Calculated properties

With transition-state theory on optB88-vdW//r2SCAN+rVV10, we obtain for MoO2Cl2 adsorbed on a full inhibitor layer of benzotriazole (bound by benzotriazole + OH* → C6H4N3* + H2O; 2.1 per nm²) on amorphous SiO2 with 4.1 OH/nm² (supercell area 1.45 nm², p_gas = 10 Pa) (remark: not checked against measurements; one patch of a glass that a learned potential made; the slab has a lower form; with estimated vibrations) a log10 of the equilibrium fractional coverage by the intact molecule, ignoring reactions (400 °C) of -4.6.